DFT results

ordered Hg0.25Zn0.75Te (space group Pmn21, no. 31), start: r²SCAN, carriers: electrons
functional: G₀W₀@r2SCAN
me* (G0W0, lightest direction): 0.09 mₑ
G₀W₀ conduction-band effective mass in the heavy-mass direction: 0.12 mₑ
assured DOS mass md* for electrons from G₀W₀: 0.10 mₑ
G₀W₀ conduction-band complexity factor: 0.9
assured Nv*K* for electrons from one-shot GW: 0.9